DFT results

[r²SCAN] monoclinic Na3Y2MnSe6 (No. 12): field gradient Vzz (Y) = -2.26 ×10²¹ V/m², field gradient's asymmetry (Y) = 0.58, field gradient Vzz (Mn) = 2.37 ×10²¹ V/m², field gradient's asymmetry (Mn) = 0.16, quadrupole coupling size (Mn) = 18.9 MHz, highest NQR line (Mn) = 5.64 MHz
[r2SCAN+rVV10] orthorhombic C9H7FN2O (No. 19): field gradient Vzz (O) = 14.0 ×10²¹ V/m², field gradient's asymmetry (O) = 0.66, quadrupole coupling size (O) = 8.69 MHz, highest NQR line (O) = 2.43 MHz, field gradient Vzz (F) = 26.9 ×10²¹ V/m², field gradient's asymmetry (F) = 0.17
[r²SCAN] Fe10ZnAl5 (I422): field gradient Vzz (Zn) = -1.91 ×10²¹ V/m², field gradient's asymmetry (Zn) = 0.08, quadrupole coupling size (Zn) = 5.63 MHz, highest NQR line (Zn) = 1.69 MHz
[r²SCAN] hexagonal HfMn6GaGe5 (No. 183): field gradient Vzz (Hf) = -6.69 ×10²¹ V/m², field gradient's asymmetry (Hf) = 0.00, quadrupole coupling size (Hf) = 545 MHz, highest NQR line (Hf) = 117 MHz, field gradient Vzz (Ga) = -1.18 ×10²¹ V/m², field gradient's asymmetry (Ga) = 0.00